{"compound": "monoclinic ErPN₂", "space_group": "P2₁/m, #11", "method": "r²SCAN", "electron effective mass [electron masses]": 0.31}
{"compound": "Cs3NpSe4", "space_group": "Cmmm", "method": "r2SCAN+rVV10", "electron effective mass [electron masses]": 5.10}
{"compound": "monoclinic Cs₂Sc₂HfS₆", "space_group": "C2/m, #12", "method": "r2SCAN+rVV10", "electron effective mass [electron masses]": 0.74}
{"compound": "triclinic manganese trifluoride", "space_group": "P-1, #2", "method": "r2SCAN+U", "electron effective mass [electron masses]": 1.30}
{"compound": "monoclinic Tl₃La₂BiS₆", "space_group": "C2/m, #12", "method": "r2SCAN+rVV10", "electron effective mass [electron masses]": 0.30}
{"compound": "trigonal K₃YPu₂O₉", "space_group": "P-3m1, #164", "method": "r²SCAN", "electron effective mass [electron masses]": 18.00}
{"compound": "tetragonal americium arsenate", "space_group": "I4₁/a, #88", "method": "r²SCAN", "electron effective mass [electron masses]": 13.00}
{"compound": "trigonal Cs₂LiIrBr₆", "space_group": "P-3m1, #164", "method": "r2SCAN+rVV10", "electron effective mass [electron masses]": 1.30}
{"compound": "inverse spinel nickel aluminum oxide", "space_group": "Imma, #74", "method": "r2SCAN+U", "electron effective mass [electron masses]": 2.70}
{"compound": "rhombohedral Cs₄ZnSb₂", "space_group": "R-3m, #166", "method": "r2SCAN+rVV10", "electron effective mass [electron masses]": 0.31}
{"compound": "trigonal NaGaP₂Se₆", "space_group": "P-31c, #163", "method": "r2SCAN+rVV10", "electron effective mass [electron masses]": 0.28}
{"compound": "trigonal GaGeAsS", "space_group": "P3m1, #156", "method": "r2SCAN+rVV10", "electron effective mass [electron masses]": 0.29}
{"compound": "monoclinic YVSbO₆", "space_group": "Cc, #9", "method": "r2SCAN+U", "electron effective mass [electron masses]": 4.50}
{"compound": "LiTlMoF6", "space_group": "C2", "method": "r2SCAN+U", "electron effective mass [electron masses]": 13.00}
{"compound": "trigonal BaCu₂Se₂", "space_group": "P-3m1, #164", "method": "r²SCAN", "electron effective mass [electron masses]": 0.17}
{"compound": "rhombohedral Mg₂In₃CrS₈", "space_group": "R-3m, #166", "method": "r²SCAN", "electron effective mass [electron masses]": 1.50}
{"compound": "monoclinic C₇H₃BaNO₄", "space_group": "C2/c, #15", "method": "r2SCAN+rVV10", "electron effective mass [electron masses]": 6.00}
{"compound": "monoclinic C₁₀H₁₉Br₂N₃", "space_group": "P2₁, #4", "method": "r2SCAN+rVV10", "electron effective mass [electron masses]": 5.40}
{"compound": "monoclinic Lu₂ZnO₄", "space_group": "C2/m, #12", "method": "r²SCAN", "electron effective mass [electron masses]": 0.52}
{"compound": "monoclinic Cs₆IBr₅", "space_group": "C2/m, #12", "method": "r2SCAN+rVV10", "electron effective mass [electron masses]": 0.38}
{"compound": "monoclinic C₄H₄N₂S₂", "space_group": "P2₁/c, #14", "method": "r2SCAN+rVV10", "electron effective mass [electron masses]": 7.60}
{"compound": "monoclinic NaGeSe₂", "space_group": "P2/m, #10", "method": "r2SCAN+rVV10", "electron effective mass [electron masses]": 0.22}
{"compound": "monoclinic NaTl₂USe₄", "space_group": "P2/m, #10", "method": "r2SCAN+rVV10", "electron effective mass [electron masses]": 4.60}
{"compound": "monoclinic TlCuF₅", "space_group": "C2/c, #15", "method": "r²SCAN", "electron effective mass [electron masses]": 9.90}
{"compound": "orthorhombic BaAg₂SiSe₂S₂", "space_group": "Fmm2, #42", "method": "r2SCAN+rVV10", "electron effective mass [electron masses]": 0.22}
{"compound": "monoclinic C₈H₅ClN₂O₂", "space_group": "P2₁/c, #14", "method": "r2SCAN+rVV10", "electron effective mass [electron masses]": 21.00}
{"compound": "orthorhombic TlZr₂TaO₈", "space_group": "Cmmm, #65", "method": "r²SCAN", "electron effective mass [electron masses]": 0.46}
{"compound": "monoclinic NiB₂S₄O₁₆", "space_group": "C2/c, #15", "method": "r2SCAN+U", "electron effective mass [electron masses]": 8.10}
{"compound": "monoclinic CsAuPSe₂S", "space_group": "C2/m, #12", "method": "r2SCAN+rVV10", "electron effective mass [electron masses]": 0.42}
{"compound": "Tl2CuNpCl8", "space_group": "P2/m", "method": "r2SCAN+rVV10", "electron effective mass [electron masses]": 1.90}
{"compound": "Rb4MgCl6", "space_group": "R-3c", "method": "r2SCAN+rVV10", "electron effective mass [electron masses]": 0.45}
{"compound": "FrSb2", "space_group": "C2/m", "method": "r2SCAN+rVV10", "electron effective mass [electron masses]": 0.23}